[DFT (r2SCAN)] amorphous oxide of In and Zn in the atomic ratio 2:1, O atom (bonded to 2 In and 1 Zn; 3.37 Å from the defect) at interstitial H (charge -1; as a hydroxyl; nearest metals In at 2.4 Å, In at 2.5 Å, Zn at 2.6 Å, In at 2.7 Å and In at 2.8 Å) (remark: not checked against measurements; a learned potential made the glass; it may ionize in a larger cell; metals trap two of the electrons, and in HSE06 such forms are almost never as stable as charge +1; includes a lasting rearrangement of the glass; without the cell's charged background, about 0.2 eV higher per unit of positive charge; with the core hole its sign may differ): O 1s binding energy shift without final-state effects, relative to the O average in the defect-free film = -0.42 eV, O 1s binding energy shift without final-state effects, relative to the same atom in the absence of the defect = 0.02 eV
[RPBE//rev-vdW-DF2] RuH2(PF3)4* → RuH(PF3)4* + H* elementary reaction on Al-terminated RuAl ((100) facet) with an H precoverage of 13.6 per nm², periodic surface cell of 1.61 square nanometres (remark: an adsorbed state may be short-lived; it may split as it lands; only an estimate, as no saddle converged): barrier height from the adsorbed reactant to the transition state = 0.12 eV